Computed values

With GGA-PBEsol, we obtain for InGa6As5Sb2 in No. 44 (-1% biaxial strain in the (001) plane) a volume of 25 Å³ per atom.
With PBEsol+D3(BJ), we obtain for GaAl3PSb3 in R3m a density of states within about 0.2 eV of the Fermi level of 0.042 states/eV per atom.
Calculations on TaCuSi2 in No. 129 with BLYP (remark: doubtful: it includes the strain energy of another functional's geometry) yield a formation energy of -0.1 eV per atom.
Calculations on Mg2IrAl3 in No. 194 with r²SCAN yield a resistivity from phonons at 300 K (in the basal plane) of 32.65 μΩ cm, a resistivity from phonons at 300 K (along c) of 17.46 μΩ cm, an electron-phonon coupling constant λ of 0.511 and an electrons' mean free path at 300 K of 6.425 nm.
With r²SCAN, we obtain for HgZnCdSe3 in No. 9 (+2% uniaxial strain along [010], other dimensions held) (remark: without LO-TO splitting) a highest zone-center phonon frequency of 199 cm⁻¹.
Calculations on Ag9Pt in P4/mmm with r²SCAN yield a lowest optical phonon at the zone centre (negative if imaginary) of 30.32 cm⁻¹.
Calculations on LaNiBi in F-43m (+2.4% shear strain between [001] and [110]) with HSE (remark: without LO-TO splitting) yield a highest zone-center phonon frequency of 141 cm⁻¹.
Calculations on Na3AsS4 in Pmn21 with GGA-PBEsol yield a volume of 27 Å³ per atom.
With r²SCAN, we obtain for CaMg3Se4 in No. 8 (-2.4% uniaxial strain along [010]) a static dielectric constant of 7.
With r2SCAN+D3(BJ)-ATM, we obtain for BaCdBO3F in No. 174 (on the lattice of BaZnBO3F) a computed band gap of 3.4 eV.
Calculations on Mg2Y3Hf in No. 123 with MACE-MPA-0 (machine-learned potential) yield a lowest optical phonon at the zone centre (negative if imaginary) of 58.90 cm⁻¹.
With HSE03, we obtain for Cd3Pt6CoNi2 in No. 12 a net magnetic moment of 0.4 μB per atom.
Calculations on Sn2PbSi5 in No. 111 (on the lattice of Sn2GeSi5) with r²SCAN yield a lowest optical phonon at the zone centre (negative if imaginary) of 47.85 cm⁻¹.
Calculations on SrBi2O6 in No. 162 with GGA-PBEsol (remark: without LO-TO splitting) yield a highest zone-center phonon frequency of 560 cm⁻¹.
With r²SCAN, we obtain for Sc3Se2S2 in No. 12 a lattice constant a of 12.35 Å, a lattice constant b of 3.723 Å, a lattice constant c of 6.575 Å, a density of 3.977 g/cm³, a mean distance to the nearest neighbour of 2.631 Å and a β of the conventional cell of 99.47 °.
With r2SCAN+D3(BJ), we obtain for PoGa2Se4 in No. 87 a hole mass (harmonic mean over directions) of 0.762 m_e.